First-principles data

Measurements on unstrained AlP (zincblende, F-43m) find a thermal conductivity of 0.9 W/(cm K) and a thermal conductivity of 90 W/(m K) (298 K). With PET-OMAD-S (machine-learned potential), we obtain for tetragonal aluminum phosphide (AlP) [P4_2/mnm] (-1.5% uniaxial strain parallel to [001]) a lattice thermal conductivity at room temperature, averaged over x, y and z of 34.31 W/m-K, a lattice thermal conductivity perpendicular to the c axis at room temperature of 30.53 W/m-K, a phonon thermal conductivity along the c-axis at room temperature of 41.88 W/m-K and a Tr(κL)/3 at room temperature with zero isotopic mass variance of 34.31 W/m-K. Calculations on spinel ZnGa2O4 [Fd-3m] with r²SCAN+D4 yield an average volume per atom of 10.2 Å^3/atom. With SG4, we obtain for Sc3Ru2Al [P4/mmm] an average volume per atom of 17.1 Å^3/atom. With SevenNet-l3i5 (machine-learned potential), we obtain for LaNiBi2 [P4/nmm] a lowest zone-center optical phonon frequency (negative if imaginary) of -43.40 1/cm.